Within RPBE on rescaled rev-vdW-DF2 geometries, a substitutional sulfur impurity on a host site 2.2 Å below the stepped (211) face of iridium (remark: the same calculation in rev-vdW-DF2 missed its lab check on pure metals; metastable, as the impurity lies over 1 eV lower away from the site) is found to have a substitution energy (S taken from gaseous H2S minus H2, Ir returned to solid Ir) of 2.35 eV and a segregation energy (from the like site 4.6 Å deep, negative if this site is favored) of -0.58 eV. Tris(dimethylamino)(methyl)silane adsorbed on amorphous HfO2 with 6.7 OH per nm² (1.19 nm² cell) was studied in transition-state theory on r2SCAN+rVV10 (remark: not checked against measurements; one patch of a glass that a learned potential made), where its Arrhenius activation energy of molecular desorption (250 °C) equals 1.14 eV, its log10 of the prefactor of molecular desorption in s⁻¹ (250 °C) equals 19.8, its log10 of the rate constant of molecular desorption in s⁻¹ (150 °C) equals 6.2, its log10 of the rate constant of molecular desorption in s⁻¹ (250 °C) equals 8.8, its log10 of the rate constant of molecular desorption in s⁻¹ (350 °C) equals 10.5 and its log10 of the rate constant of molecular desorption in s⁻¹ (450 °C) equals 11.8. The reaction Ge2H6(g) → GeH3* + GeH3* (dissociative adsorption; GeH3 goes to the Si atom and GeH3 to the As atom) at the two atoms of one dimer (bare Si and bare As) on otherwise H-covered Si(001)-2×1 (2.36 nm² cell) was studied in HSE06-D3(BJ)//r2SCAN+rVV10 (remark: not checked against measurements; its electronic state is in doubt), where its reaction energy (from the separated reactants to the product) equals -0.78 eV. Within HSE06-D3//r2SCAN+rVV10, SiMe3(NHSiMe3) adsorbed on bare anatase TiO2(101) (undissociated, 0.52 molecules/nm²) (remark: not checked against measurements) is found to have an adsorption energy (negative if bound) of -1.32 eV. Within r2SCAN-D4//ωB97X-D3(BJ), the gas-phase dissociative ionization e⁻ + AlCl(NH2)2 → Al(NH2)2 + Cl⁺ + 2 e⁻ (remark: not checked against measurements) is found to have a thermochemical threshold energy at 0 K of 18.19 eV. Within LAK + Landauer transport, the CsCl-type RhAl(110) / one sheet of graphene / CsCl-type RhAl(110) junction (bottom-up order, 5:12:5 commensurate surface cells, strain magnitude ≤ 0.6%, twist of 5° then 5° between successive close-packed rows, sheet zigzag rows taken as its close-packed rows) (remark: the same calculation in r2SCAN missed its lab check on sharp joins of pure metals; an idealized interface) is found to have a specific resistance of 125 fΩ m², a mean electron reflection probability of 98.1 % and a Landauer conductance per area of 0.007820 ×10¹⁵ S/m². the fcc Cu Σ33(554)/[1-10] symmetric tilt boundary was studied in r2SCAN (remark: not checked against measurements; the work of separation may be too high; may not be converged; may depend on the cell's size), where its work of separation equals 2.78 J/m². Within rev-vdW-DF2, the reaction NH* → H* + N* on Si/Ti-terminated C54-TiSi2(131) (axes a < b < c) (remark: this method missed its lab check) is found to have an activation barrier from the adsorbed reactant of 1.63 eV. the gas-phase dissociative electron attachment e⁻ + AlH2(OEt) → AlH(OEt)⁻ + H was studied in CCSD(T)//ωB97X-D3(BJ) (remark: not checked against measurements), where its thermochemical threshold energy at 0 K equals 2.39 eV. Within ωB97M(2)//PBE0-D3(BJ), the gas-phase reaction SiH2Me2 + H2O → SiHMe2(OH) + H2 is found to have a reaction enthalpy at 298 K of -85.8 kJ/mol. the gas-phase reaction AlMe2(NiPr2) → AlMe2 + NiPr2 was studied in a collision-limit estimate on ωB97M-V//PBE0-D3(BJ) (remark: not checked against measurements), where its log10 of an upper bound on the high-pressure rate constant in s⁻¹ (200 °C) equals -23.8, its log10 of an upper bound on the high-pressure rate constant in s⁻¹ (300 °C) equals -16.2 and its log10 of an upper bound on the high-pressure rate constant in s⁻¹ (400 °C) equals -10.9. Within HSE06, a N_Te center in zincblende ZnTe (remark: not checked against measurements) is found to have a highest stable charge of 0.00 e and a lowest stable charge of -1 e.